DFT results

Na2Si [Fd-3m]; HSE06 hybrid DFT; calculated E_gap 0.00 eV
Bi2Ni2S5 [P4_2/m]; r2SCAN+rVV10; ΔE_f -0.36 eV per atom
NiAlAsSe [P3m1]; r2SCAN+rVV10; V/N 18.3 Å^3/atom
FeMoO4 [Cc]; r2SCAN+U; V/N 11.6 Å^3/atom
Mn4SiB2 [Cmmm], (0 6 1) facet; r2SCAN meta-GGA; specific surface energy 1.97 J m⁻²
Cu2MgSiTe4 [I-42m]; r2SCAN+rVV10; net magnetic moment μ 0.00 Bohr magnetons per atom
Ni2Fe10O15(SeO3)2 [R-3c]; r2SCAN+U+rVV10; largest local moment 3.90 μ_B; magnetic polarization J 0.00 T; energy change from FM to the most stable non-FM ordering -220 meV per magnetic atom
BaAl2ZrO6 [C2/c]; r2SCAN meta-GGA; crystallographic density D_x 4.46 g/cm3; energy above the lowest-energy combination of other phases 32 meV per atom